First-principles data

| formula | space group | functional | volume per atom [Å3/atom] |
|---|---|---|---|
| Na2SiBrI5 | I4mm | LDA | 35.3 |